InRuMg2 (P63/mmc), (0001) slab, 12.5 Å thick film; GGA-PBEsol; work function Φ: 3.33 eV
AlBa2 (C2/m), (010) slab, 9.1 Å thick film; GGA-PBEsol; work function Φ: 2.29 eV
PdBaTe, slab cut parallel to the (110) plane, film thickness ~11 Å, plane indexed on the ordered lattice, Ca replacing the outermost Ba atoms; GGA-PBEsol; mean nearest-neighbor separation: 2.792 angstrom; thickness between the outermost atoms: 10.19 angstrom; separation between a replacement atom and the closest atom in the rest of the thin film: 2.984 angstrom
CuNi3Co2 (P-3m1); r²SCAN; E_form: 0.04 eV per atom
LiAs (P21/c), (001) surface, 9.4 Å film; r²SCAN; theoretical smallest valence-to-conduction band gap at the same k-point: 1.614 eV
GeSi7 (Pmn21), Sn_Ge center, substitution level 1/4; WC (remark: doubtful: it includes the strain energy of another functional's geometry); substitution energy E_sub: 0.52 eV
PdFe4Hf5 (P4/mmm), (101) slab, 9.1 Å thick film; HSE (remark: doubtful: it includes the strain energy of another functional's geometry); surface formation energy: 2.82 J m-2
SnGeTe2 (Pm); GGA-PBEsol; theoretical widest band gap in the vicinity of the Fermi level: 0.203 eV; theoretical occupied-unoccupied gap: 0.203 eV
La2CrAl3 (P63/mmc); r²SCAN; DOS within ~0.4 eV of EF: 0.590 states/eV per atom; spin polarisation near the Fermi level: 7.70 %; largest on-site spin moment: 3.727 Bohr magnetons
wolframite-type MoMgO4 (P2/c), Si_Mg center, substitution level 1/4; HSE; cell parameter a: 4.566 angstrom; b lattice parameter: 5.621 angstrom; c-axis lattice parameter: 4.878 angstrom; ⟨dNN⟩ (dopant site, 6-fold coordination): 1.863 angstrom; atomic volume change ΔΩ/Ω0: -3.852 %
Zr6CO2 (P-31m); HSE; K0: 171 GPa
GaAlBP3 (P3m1), neutral P vacancy (site 1 of 6), 48-atom cell, from the pure elements; DFT-LDA (remark: doubtful: it includes the strain energy of another functional's geometry); E_f: 3.48 eV
AlGaB2N4 (P3m1), Ge_Ga center (site 1 of 2), 25% Ge substitution; r2SCAN+D3(BJ); total magnetic moment per cell: 1 Bohr magnetons; largest on-site spin moment: 0.217 Bohr magnetons
Hg4Au3AgSe3S (P1); r²SCAN (remark: doubtful: it relaxed to a cell whose proportions differ from the given one's by over 8%); atomic volume: 26.5 Å³/atom
Cr2B (I4/mcm); PBEsol+DMFT; largest long-lived d-shell local moment in the paramagnetic state: 0.239 Bohr magnetons; max. instantaneous d moment: 1.935 Bohr magnetons
Sn2PdLa (Cmcm), (001) slab, 9.3 Å thick film; GGA-PBEsol; surface formation energy: 0.90 J m-2
AlMn (I41/amd); r²SCAN (remark: doubtful: it includes the strain energy of another functional's geometry); E_form: -0.29 eV per atom [measured: AlMn (phase not stated): formation enthalpy -43.4 kJ/mol]
Pb6SSe3Te2 (C2/m), Cl_Se center (site 2 of 2), 16.7% Cl substitution; r²SCAN; cell parameter a: 7.613 angstrom; b lattice parameter: 13.31 angstrom; c-axis lattice parameter: 7.756 angstrom; ⟨dNN⟩ (dopant site, 6-fold coordination): 3.222 angstrom; atomic volume change ΔΩ/Ω0: 0.481 %
SnHfS3Se (Imm2), (110) slab, 5.2 Å thick film; r²SCAN; theoretical bandgap energy: 1.36 eV
TbCuSb2 (P4/nmm); MS-B86bl (remark: doubtful: it includes the strain energy of another functional's geometry); E_form: -0.67 eV per atom
Ni3PdPtFe5 (Amm2), (010) slab, 7.2 Å thick film; HSE; work function Φ: 4.31 eV
Ti2Pd2Ni2InAl (P-4m2), Ag substituting for Pd, 1 in 8; vdW-DF-cx (remark: doubtful: it includes the strain energy of another functional's geometry); substitution energy E_sub: 1.36 eV
FeWV2 (Fm-3m), neutral v_Fe center, supercell size: 32 atoms, reference: pure elements; HSE (remark: doubtful: it includes the strain energy of another functional's geometry); E_f: 2.71 eV
IrRh3Ge4 (Pm), neutral Ge_Ir center, supercell size: 32 atoms, reference: pure elements; vdW-DF-cx (remark: doubtful: it includes the strain energy of another functional's geometry); E_f: 0.96 eV
AlMgSrSi3 (P3m1); HSE (remark: doubtful: it includes the strain energy of another functional's geometry); ΔH_mix relative to SrMgSi4 (P6/mmm) and SrMgAl4 (P6/mmm): -52.10 meV per atom
Al4InP4As (R3m), (11-20) slab, 4.0 Å thick film; r²SCAN; VBM depth below vacuum: 6.12 eV
cotunnite HfO2 (Pnma), Ni substituting for Hf, 1 in 8; DSH; theoretical occupied-unoccupied gap: 3.278 eV
Sr2FeNbO6 (P21/c), (010) surface, 11.1 Å film; r²SCAN (remark: not the ground state); largest on-site spin moment: 3.971 Bohr magnetons
CuC4N2H4Cl2, neutral C_N center in a sheet, cell size N_atoms = 26; WC; VBM depth below vacuum: 5.52 eV
InY2La (I-4m2), neutral V_La center, supercell size: 36 atoms, reference: pure elements; r²SCAN; E_f: 1.37 eV
PdV (P4/nmm), (001) slab, 11.9 Å thick film; BEEF-vdW; surface formation energy: 1.45 J m-2
AlCuTe2 (I-42d), Pb_Al center, substitution level 1/8; PET-OMAD-S (machine-learned potential); substitution energy E_sub: 1.21 eV